First-principles data

transition-state theory on optB88-vdW//r2SCAN+rVV10 gives Mo(CO)6 adsorbed on a full inhibitor layer of acetylacetone (enol) (bound by Hacac → C5H7O2* + ½ H2; 2.7 per nm²) on W (110), bare (supercell area 1.48 nm², p_gas = 10 Pa) (remark: not checked against measurements; with estimated vibrations) a base-10 logarithm of the equilibrium fractional coverage of the intact adsorbate at 250 °C, without reactions of -8.6.
transition-state theory on optB88-vdW//r2SCAN+rVV10 gives tetrakis(tert-butoxo)hafnium adsorbed on a full inhibitor layer of (dimethylamino)trimethylsilane (bound by SiMe3(NMe2) + H* → SiC3H9* + C2H7N; 2.8 per nm²) on amorphous SiO2 with 4.1 OH per nm² (1.45 nm² cell, gas at 10 Pa) (remark: not checked against measurements; one patch of a glass that a learned potential made; the slab has a lower form; with estimated vibrations) a base-10 logarithm of the equilibrium fractional coverage of the intact adsorbate at 250 °C, without reactions of -6.3.